Calculated properties

Task: estimate the r²SCAN result for Lu2TeO6 (P212121).
Answer: volume 12.6 Å³/atom